DFT results

Task: estimate the r2SCAN+rVV10 result for a substrate-free film of 5 cation layers cut parallel to (10-10) from a wurtzite-type ZnO crystal (P63mc) (bare) (remark: not checked against measurements).
Answer: surface formation energy (mean of both faces) 1.29 J m-2, total energy with respect to the bulk wurtzite structure (space group P63mc) 271.0 meV per cation and abs. face-to-face vacuum-level offset 0.01 eV